Si (Fd-3m), in tension along [221], other stresses relaxed by GGA-PBEsol → tensile Cauchy stress σ at a strain of 1% 1.65 GPa, tensile Cauchy stress σ at a strain of 2.5% 4.04 GPa, tensile Cauchy stress σ at a strain of 5% 7.71 GPa, tensile Cauchy stress σ at a strain of 7.5% 11.0 GPa, tensile Cauchy stress σ at a strain of 10% 13.7 GPa, tensile Cauchy stress σ at a strain of 12.5% 15.9 GPa
Al1 N1 (P63mc, No. 186), ordered alloy with Y substituting for 1 of 8 Al atoms, wurtzite phase, neutral Al7YN8 cell with P3m1 symmetry, under uniaxial tensile stress in the [0001] direction by RPBE → tensile Cauchy stress σ at a strain of 1% 2.49 GPa, tensile Cauchy stress σ at a strain of 2.5% 6.29 GPa, tensile Cauchy stress σ at a strain of 5% 12.5 GPa, tensile Cauchy stress σ at a strain of 7.5% 18.3 GPa, tensile Cauchy stress σ at a strain of 10% 23.1 GPa, tensile Cauchy stress σ at a strain of 11.7% 24.9 GPa
GaAs (F-43m), under a constant hydrostatic tension of 2 GPa, in tension along [111], other stresses relaxed, stress and strain counted from the hydrostatic state by GGA-PBEsol → tensile Cauchy stress σ at a strain of 1% 1.18 GPa, tensile Cauchy stress σ at a strain of 2.5% 2.89 GPa, tensile Cauchy stress σ at a strain of 5% 5.48 GPa, tensile Cauchy stress σ at a strain of 7.5% 7.63 GPa, tensile Cauchy stress σ at a strain of 10% 9.26 GPa, tensile Cauchy stress σ at a strain of 12.5% 10.3 GPa